Computed values

Q: What does LAK on r²SCAN geometries give for an O atom (bonded to 1 Ga and 2 Zn at 1.83 to 2.02 Å) in a-InGaZnO4 at a low density of 4.75 g/cm³ (defect-free, quenched sample 6) (remark: such values missed their lab check; a learned potential made the glass)?
A: The ¹⁷O quadrupolar coupling constant C_Q is 4.39 MHz.